DFT results

compound	theory	remark	reaction enthalpy ΔH_r (298 K) [kJ mol⁻¹]
the gas-phase silylation MoOF4 + Si2Cl6 → MoO(SiCl3)F3 + SiCl3F	PBE0-D3(BJ)//ωB97X-D3(BJ)	not checked against measurements	-36.1